Calculations on the band of the Si-O stretch of OH bonded to Si (2 modes per cell) at the reacting site after the step O-MoCl4* + H2O → O-MoCl3(OH)* + HCl (earlier: MoCl5 binds at O-H and loses Cl as HCl) on SiO2(101) (α-cristobalite, 4.9 single silanols/nm²) (lateral cell size 1.6 nm²) with r²SCAN+rVV10 (remark: not checked against measurements; the product may have lower forms) yield an IR band intensity per simulation cell (electric field along the surface normal) of 42 km/mol.

With rev-vdW-DF2, we obtain for the band of the C-H stretch of CH2 bonded to C and two Ru (the lower in wavenumber of 2 such; 2 modes per cell) at the reacting site after the step Et* → CH2=CH2* + H* (earlier: Et is adsorbed alone) on bare ruthenium (0001) substrate (lateral cell size 1.0 nm²) (remark: not checked against measurements; the product may have lower forms) an IR band intensity per simulation cell (electric field along the surface normal) of 0.7 km/mol.

With DFT-PBEsol, we obtain for the band of the Hf-N stretch of NH bonded to Hf and Si (one mode per cell) at the reacting site after the step N-H* + HfCl4 → N-HfCl3* + HCl on Si(100)-(2×1), with one NH2 and one H on each dimer, and every NH2 on the same side of the row (1.2 nm² cell) (remark: not checked against measurements; the product may have lower forms) an IR band intensity per simulation cell (electric field along the surface normal) of 0.1 km/mol.

Calculations on the band of the symmetric N-H stretch of weakly hydrogen-bonded NH2 bonded to Si (5 modes per cell) at the reacting site before the step N-MoF5* + NH3 → N-MoF4(NH2)* + HF (earlier: MoF6 binds at N-H and loses F as HF; one surface proton had also moved) on NH2/NH-terminated β-Si3N4(0001) (6.0 NH2 nm⁻², 6.0 NH nm⁻²) (lateral cell size 1.5 nm²) with DFT-PBEsol (remark: not checked against measurements) yield an IR band intensity per simulation cell (electric field along the surface normal) of 23 km/mol.

Calculations on the band of the skeletal bend at CH bonded to two C and Ir (mixed with the bend of IrH bonded to 9 Ir; the 3rd highest in wavenumber of 3 such; 2 modes per cell) at the reacting site before the step C5H5* + H* → CpH (earlier: CpH dissociates at a bond to H) on bare iridium (111) substrate (lateral cell size 1.0 nm²) with DFT-PBEsol (remark: not checked against measurements) yield an IR band intensity per simulation cell (electric field along the surface normal) of 0.0 km/mol.

With r²SCAN+rVV10, we obtain for the band of the O-H stretch of hydrogen-bonded OH bonded to Ga and In (the higher in wavenumber of 2 such; one mode per cell) at the reacting site after the step O-H* + O-WF5* → (O)2WF4* + HF (earlier: WF6 binds at O-H and loses F as HF) on amorphous InGaZnO4 with 6.9 OH per nm² (1.2 nm² cell) (remark: not checked against measurements; one small patch, and a learned potential made the glass; the product may have lower forms) an IR band intensity per simulation cell (electric field along the surface normal) of 47 km/mol.